DFT results

DFT (PBEsol) predicts that lithium tungsten oxide (Li8WO6) (space group R-3, No. 148) ((0001)-plane biaxial strain: -3%) has a strain component in the direction normal to (0001) of 2.263 %.